## aqueous reaction Si(CH3)2(OSiH3)(C(CH3)3) + H3PO4 → Si(CH3)2(C(CH3)3)(OP(O)(OH)2) + SiH3(OH), 1 M in pure H2O, no dissociation, no explicit solvent waters
r2SCAN-D4/SMD//B3LYP-D4 results
remark: checked against only a few measurements
ΔG of reaction (25 °C): -0.3 kJ/mol